Computed values

compound; space group; functional; net spin moment [μB/atom]
Cu2ZnSiTeSe3; Cm; r2SCAN+rVV10; 0.00